anti-Th3P4-type Bi3Sm4 by DFT-PBEsol => ΔE(f → empty bands) in the Hubbard-I limit 5.7 eV
tetragonal Be2Ir2U (I4/mmm) by DFT-PBEsol => ΔE(f → empty bands) in the Hubbard-I limit 2.7 eV
hexagonal PtGdP (P-6m2) by DFT-PBEsol => ΔE(f → empty bands) in the Hubbard-I limit 7.9 eV
rhombohedral ScEuO3 (R3c) by DFT-PBEsol => ΔE(f → empty bands) in the Hubbard-I limit 8.1 eV
tetragonal Al2Pt5Ce (I4/mmm) by DFT-PBEsol => ΔE(f → empty bands) in the Hubbard-I limit 1.2 eV
cubic BiSm3 (Pm-3m) by DFT-PBEsol => ΔE(f → empty bands) in the Hubbard-I limit 5.2 eV
orthorhombic Bi3EuO4Cl4 (Pmm2) by DFT-PBEsol => ΔE(f → empty bands) in the Hubbard-I limit 8.8 eV
YbBO3 (R-3c) by DFT-PBEsol => ΔE(f → empty bands) in the Hubbard-I limit 8.1 eV
tetragonal ordered SmMg1.5Cd0.5 (P4/mmm) by DFT-PBEsol => ΔE(f → empty bands) in the Hubbard-I limit 5.4 eV
Sm2Mg3Os (P4/mmm) by DFT-PBEsol => ΔE(f → empty bands) in the Hubbard-I limit 5.1 eV
Sm2Mg3In (R-3m) by DFT-PBEsol => ΔE(f → empty bands) in the Hubbard-I limit 5.4 eV
aragonite-type EuBO3 by DFT-PBEsol => ΔE(f → empty bands) in the Hubbard-I limit 8.7 eV
cubic InAu2Gd (Fm-3m) by DFT-PBEsol => ΔE(f → empty bands) in the Hubbard-I limit 8.0 eV
tetragonal Ta2EuRbO7 (P4/mmm) by DFT-PBEsol => ΔE(f → empty bands) in the Hubbard-I limit 9.0 eV
orthorhombic Co2U3Si7 (Cmmm) by DFT-PBEsol => ΔE(f → empty bands) in the Hubbard-I limit 3.2 eV
Sm2Bi (P-62m) by DFT-PBEsol => ΔE(f → empty bands) in the Hubbard-I limit 5.4 eV